Simulation summary

At the r2SCAN+SOC level, K2UO2Br4 (space group C2/m) shows a valence-band spin-splitting energy of 0.00 meV, a linear spin-splitting coefficient for holes of 0.00 eV Å, a spin-orbit-induced spin splitting in the conduction band of 0.00 meV and a conduction-band spin-splitting coefficient α of 0.00 eV Å.
At the r²SCAN level, rhombohedral Zr-Ti-Ni compound ZrTiNi₂ (space group No. 166) shows a volume of 15 Å³ per atom.
At the r²SCAN level, tetragonal Co₅SiB₂ (space group No. 140) shows an ε1 at 633 nm of 0.67 and an Im(ε) at 633 nm of 21.
According to r2SCAN+rVV10 shifted to the HSE06 gap, trigonal CrSeBr (space group No. 156) has an ordinary refractive index at 589 nm of 2.98 and a n (E ∥ c, λ = 589 nm) of 2.64.
At the r²SCAN level, monoclinic praseodymium aluminum americium oxide (Pr₃Al₄AmO₁₂) (space group No. 5) shows a density of states effective mass for electrons of 5.9 m_0, a Nc at 300 K of 3.6e+20 cm⁻³, a gap to the next-higher conduction band in the same spin channel of 2.93 eV, an exchange splitting between the conduction band minima of the two spin channels of 2.21 eV, a valence-band hole effective mass of 3.0 m_0 and a hole DOS mass mdh of 2.6 m_0.
According to r2SCAN+rVV10, tetragonal Rb₃Tl₂Cl₃F₂ (space group No. 139) has a 4p-projected electron count per Rb site in the occupied bands of 6.0, a Rb 4p-band center vs. VBM (occupied states) of -9.20 eV, a 6s-projected electron count per Tl site in the occupied bands of 1.8, a Tl 6s-band center vs. VBM (occupied states) of -2.47 eV, a 6p-projected electron count per Tl site in the occupied bands of 0.5 and a Tl 6p-band center vs. VBM (occupied states) of -2.06 eV.
At the r2SCAN+rVV10 level, tetragonal barium iron phosphide (BaFeP) (space group No. 129) shows a Ba 5d partial density of states at the Fermi level per eV per Ba atom of 0.70, a Fe 3d partial density of states at the Fermi level per eV per Fe atom of 0.75 and a P 3p partial density of states at the Fermi level per eV per P atom of 0.11.
According to r2SCAN+U, Hg2NiPoO6 (space group R-3) has a principal component of the electric field gradient at the oxygen site of 11.1 ×10²¹ V/m², an EFG asymmetry (O) of 0.89, an absolute value of eQV_zz/h at the oxygen nucleus of 6.85 MHz and a max. NQR freq. (O) of 1.85 MHz.
According to r²SCAN, tetragonal Ti-Ag-Zn compound TiAg₄Zn₅ (space group No. 123) has a Bader volume averaged over Ti sites of 12.4 Å³, a Bader volume averaged over Ag sites of 17.6 Å³ and a Bader volume averaged over Zn sites of 14.5 Å³.
According to r²SCAN, Y2FePt4Si3 (space group P-4m2) has a volume dependence of the magnetic moment, ∂ln m/∂ln V of 0.60 and a bulk modulus of elasticity of 164 GPa.
At the r²SCAN level, monoclinic strontium zinc silicide (Sr₂Zn₂Si) (space group No. 12) (remark: metallic, and in good metals electrons carry most of the heat) shows a Pugh's ratio B/G of 1.55, a longitudinal sound velocity of 4.20 km s⁻¹, a transverse acoustic velocity of 2.47 km s⁻¹, a Debye-averaged speed of sound of 2.74 km s⁻¹, a T_Debye of 273 K and a minimum lattice thermal conductivity of 0.57 W/mK.
According to r²SCAN, trigonal BaSrCd₂O₂S₂ (space group No. 156) has a calculated direct band gap of 2.44 eV.